Computed values

At the PBEsol level, InGaAlAs3 (Imm2) (remark: doubtful: the gap is so narrow that the bands may be inverted) shows a m_e* of 0.02 m_0.
According to PBEsol, Ag10SbPS8 (Cm) has a m_e* of 0.29 m_0.